Computed values

DFT-r2SCAN predicts that tetragonal ZrTi₃Ge₂ [I4mm] has a Vzz(Zr) of -5.41 ×10²¹ V/m², an asymmetry parameter of the electric field gradient at Zr of 0.00, a magnitude of the Zr quadrupole coupling constant of 23.0 MHz and a frequency of the uppermost Zr NQR line of 6.90 MHz.